At the GGA-PBE level, Br substituting for Se in a sheet of GaSe (1 in 18) (remark: doubtful) shows a vacuum work function of 3.8 eV.
At the GGA-PBE level, a nanosheet of RuPd4AlI2 in #139 (2 monolayers) shows a vacuum work function of 4.6 eV.
According to GGA-PBE, a (110)-oriented surface of ordered CuIn0.5Al1.5 in #42 (4.3 Å thick film) has a vacuum work function of 4.2 eV.
At the vdW-DF2 level, a (10-10)-oriented surface of Lu4IrCuZn2 in #166 (6.9 Å thick film) shows a vacuum work function of 3.0 eV.
At the DFT-LDA level, the (001) surface of C49 TiSi2 in Cmcm (8.8 Å film) shows a vacuum work function of 4.7 eV. Experiment gives TiSi2 (Fddd) a work function of 3.95 eV.
At the r2SCAN meta-GGA level, the (100) surface of LaSi in Cmcm (4.6 Å film) shows a vacuum work function of 3.0 eV.
At the PBE+D3(BJ) level, a (110)-oriented surface of AgCuO4 in #74 (8.1 Å thick film) shows a vacuum work function of 7.0 eV.
According to DFT-LDA, a (001)-oriented surface of NbPS in #71 (5.9 Å thick film) has a vacuum work function of 5.2 eV.
According to GGA-PBE, a (110)-oriented surface of ZrTiGe2Si2 in #22 (8.8 Å thick film) has a vacuum work function of 4.0 eV.
At the PBE+D3(BJ) level, a nanosheet of ZrTiSn2Se8 in #10 (thickness 1 layer) shows a vacuum work function of 5.7 eV.
According to DFT-LDA, a (100)-oriented surface of SnSi2CGe2 in #44 (7.5 Å thick film) has a vacuum work function of 5.0 eV.
According to GGA-PBEsol, a (001) film of PdAu (about 12 Å thick ({111} on the underlying cubic axes)) has a vacuum work function of 5.4 eV.